Simulation summary

When electron-impact dissociative attachment of VBr4 gas forming VBr3 and Br⁻ is calculated with CCSD(T)//ωB97X-D3(BJ) (remark: not checked against measurements; some of this molecule's thresholds have a large triples correction), the 0 K thermochemical threshold energy is -0.61 eV.
When ZnO (P63mc) with H on 6.25% of the O sites (2.6×10²¹ cm⁻³) (periodic array of neutral dopants, at the undoped r2SCAN lattice, site symmetry 3m, no spin-orbit coupling) is calculated with TASK on r2SCAN geometries (remark: the same calculation in HSE06 missed its lab check; another form is close in energy, and other methods may prefer it; the Fermi level is uncertain), the Fermi level position above the VBM is 3.437 eV and the increase in the optical gap ΔE_g,opt is 1.606 eV.
We ran RPBE//PBE0-D3(BJ) on the gas-phase reaction Al(CH3CH(CH2)CH3)2(acac) → Al(CH3CH(CH2)CH3)(CH3CHCH2)(acac) + CH3 (acac: acetylacetonate) (remark: not checked against measurements) and found that its 298 K enthalpy of reaction is 294.0 kJ mol⁻¹.
We ran ωB97M-V//ωB97X-D3(BJ) on the gas-phase dissociation Nb(vinyl)Cl4⁻ → Nb(vinyl)Cl3⁻ + Cl (remark: not checked against measurements) and found that its energy of dissociation at 0 K is 3.69 eV.
When a surface Ir atom (bonded to 9 Ir, and to C of the adsorbate; 0.2 Å above the adsorbate-free surface's top heavy atom; one of 2 alike) beside intact adsorbed W(CO)6 on clean Ir(111) (adsorbed at a surface density of 0.98 × 10¹⁴ per cm²) is calculated with r2SCAN on r2SCAN+rVV10 geometries (remark: at best metastable, as a reacted form is lower), the net Bader charge of the iridium atom in the ground state is -0.06 e and the Ir Bader charge (core-hole state, incl. hole charge) is -0.20 e.
When atomic H adsorbed on Mo(110) precovered with 4.6 H per nm² (1.75 nm² cell) is calculated with rev-vdW-DF2, the Bader charge on the adsorbate (net) is -0.45 e, the ΔWF on adsorption is 0.00 eV and the highest unscaled harmonic adsorbate frequency ω_max is 1161 cm^-1.
When the reaction O-H* + MoO2Cl2 → O-MoO2Cl* + HCl (first ligand exchange) on hydroxylated m-HfO2(001) with 7.6 bridging OH groups per nm² (periodic surface cell, 1.06 nm²) is calculated with r2SCAN+rVV10 (remark: not checked against measurements), the ΔE_ads before reaction (negative if bound) is -2.10 eV, the E(separated products) − E(separated reactants) is -1.43 eV, the pre-desorption reaction energy, from separated reactants to adsorbed products is -1.81 eV and the E_des (product) is 0.38 eV.
When an In atom (bonded to 3 O at 2.06 to 2.35 Å and 2 P at 2.57 to 2.73 Å; 0.3 Å into the InP from the interface) in a stack of Al2O3 on In-terminated InP(001) is calculated with HSE06 ΔSCF (remark: atoms' shifts narrowly missed their lab check; one small model of the interface), the ΔBE(In 3d) vs. the InP interior mean is -0.04 eV.
We ran RPBE on a vacancy on the Ti sublattice (V_Ti) in tetragonal titanium trialuminide in I4/mmm, tetragonal (D0_22 structure) (remark: the same calculation in r2SCAN missed its lab check on diffusion in compounds) and found that its migration barrier in the basal plane is 2.60 eV and its Q⊥c (formation plus migration), stoichiometric crystal at 300 °C is 3.90 eV.
When oxygen vacancy with incorporated hydrogen near the interface between amorphous Al2O3 and the amorphous In3GaZn2O8 beneath it (in the amorphous In3GaZn2O8, 0.4 Å away from interface 1) is calculated with HISS (remark: one site in one model; shallow levels aren't counted; the passivant doesn't stay bonded at the defect; its depth differs with its charge), the stable defect charge from VBM to CBM of amorphous In3GaZn2O8 is 3 e.
We ran a collision-limit estimate on CCSD(T)//PBE0-D3(BJ) on the gas-phase reaction InH2(iPr) → InH2 + iPr (remark: not checked against measurements) and found that its common logarithm of an upper bound on the high-pressure-limit rate constant in s⁻¹ at 200 °C is -7.3, its common logarithm of an upper bound on the high-pressure-limit rate constant in s⁻¹ at 300 °C is -2.8 and its common logarithm of an upper bound on the high-pressure-limit rate constant in s⁻¹ at 400 °C is 0.3.
We ran DFT (r2SCAN) on monoclinic (P21/c) Hf0.5Zr0.5O2 with Al on 6.25% of the cation sites and compensating vacancies on 1.56% of the O sites (clamped to the polar phase's (111) plane at +3% biaxial strain, in its own lowest orientation, one quasi-random Hf15Zr15Al2O63 cell) (remark: not checked against measurements) and found that its pseudocubic lattice parameter, shortest axis is 4.997 angstrom, its intermediate-length cell edge in the pseudocubic setting is 5.161 angstrom and its pseudocubic long-axis length is 5.301 angstrom.